DFT results

crystal, system, theory, remark, result
amorphous indium gallium zinc oxide with an atomic ratio of In:Ga:Zn = 2:1:2, "O atom (bonded to 2 In and 2 Zn; to 2 In and 1 Zn without the defect; 3.27 Å from the defect) at interstitial H (charge -1; as a hydroxyl; nearest metals Zn at 2.6 Å, Zn at 2.7 Å, In at 2.7 Å, Ga at 3.0 Å and Zn at 3.2 Å)", DFT (r2SCAN), "such values missed their lab check; a learned potential made the glass; it may ionize in a larger cell; metals trap two of the electrons, and in HSE06 such forms are almost never as stable as charge +1; includes a lasting rearrangement of the glass", ¹⁷O quadrupole coupling constant (C_Q) 2.49 MHz; asymmetry parameter η of the electric field gradient tensor 0.08
In2O3 in the amorphous phase, "O atom (bonded to 3 In at 2.04 to 2.12 Å), defect-free, quenched sample 7", HSE06 on r2SCAN geometries, such values missed their lab check; a learned potential made the glass, ¹⁷O quadrupole coupling constant (C_Q) 5.90 MHz